First-principles data

Task: estimate the DFT-PBEsol result for Hg3AsSe4I in P63mc (at 3 GPa) (remark: doubtful: the k-points may have missed a band edge, or a crossing of bands).
Answer: mean electron effective mass 0.15 electron masses

Task: estimate the DFT-PBEsol result for TiLi in P4/nmm.
Answer: resistivity times mean free path, ρλ (along c) 10.35 10⁻¹⁶ Ω m²

Q: What does DFT-PBEsol give for ordered CsSn<sub>0.5</sub>Ge<sub>0.5</sub>Br<sub>1.5</sub>Cl<sub>1.5</sub> in Pmmm?
A: The lattice constant a is 5.477 Å, the lattice constant b is 5.634 Å, the lattice constant c is 10.69 Å, the density is 4.043 g/cm³, the mean distance to the nearest neighbour is 2.920 Å and the shortest distance from Cl to its first shell of neighbours is 2.585 Å.

Q: What does MACE-MPA-0 (machine-learned potential) give for Cs<sub>5</sub>Sr<sub>2</sub>As<sub>3</sub> in I4/mmm?
A: The shear modulus (Hill average) is 11.01 GPa, the Young's modulus (Hill average) is 27.28 GPa, the elastic constant C11 is 31.65 GPa, the elastic constant C12 is 14.39 GPa, the elastic constant C13 is 8.60 GPa and the elastic constant C33 is 31.06 GPa.